First-principles data

[r²SCAN+D3(BJ)] chalcopyrite CuAlSe₂ (I4̄2d), sulfur replacing selenium (S_Se), 1/16 substitution: computed width of the largest electronic gap close to E_F = 1.636 eV, computed E_LUMO − E_HOMO = 1.636 eV [observed: undoped CuAlSe2 (I-42d): band gap = 2.7 eV]